6-fold site of α-AlF₃(011̄2), reaction Al* + 3 F* + 2 HCl(g) → Al vacancy + AlFCl2(g) + 2 HF(g) at a top Al atom (originally bonded to 6 F), lateral cell area of 1.92 nm² / ωB97M-V//r²SCAN+rVV10 (remark: r2SCAN+rVV10 missed its lab check on which materials etch) / ΔE_rxn per atom removed (overall reaction): 5.95 eV
NH₃-mediated Si–O bond hydrolysis in Si(OSiH₃)₃–OH (SiO₂ cluster model) in water, 3 additional explicit water molecules, 1 M etchant, associative mechanism / B3LYP-D4/C-PCM (remark: this method missed its lab check) / increase in Gibbs energy at 25 °C across the pair of points setting the barrier in ωB97M-V: 66.8 kJ/mol
MgO, Sc_Mg center, net magnetization 0 μB (q = +1), 1 μB (q = 0) / DD-r²SCAN + one-dimensional multiphonon theory with HSE06 coupling (remark: the carrier changes its orbital on the way; from an extrapolated curve; other routes probably dominate; such values missed their lab check badly, and real capture can be far faster) / electron capture cross-section σ_n at room temperature via direct multiphonon emission, defect charge q = +1 before capture: 2.5e-16 cm²
monoclinic HfO₂ [#14], Nb_Hf center, lowest-energy configuration for each charge state / HSE (remark: the supercell may bias an open shell's anisotropy; not checked against measurements) / change in defect formation energy at -1.5% volumetric strain under hydrostatic deformation, charge state 0: -27 meV / change in defect formation energy at +1.5% volumetric strain under hydrostatic deformation, charge state 0: 31 meV / ΔE_form (-2% biaxial strain, (001) plane, q = 0): -91 meV / ΔE_form (+2% biaxial strain, (001) plane, q = 0): 65 meV / formation energy change ΔE_form of the defect in charge state 0 (uniaxial stress ∥ [100], -1% strain): -10 meV / formation energy change ΔE_form of the defect in charge state 0 (uniaxial stress ∥ [100], +1% strain): 9 meV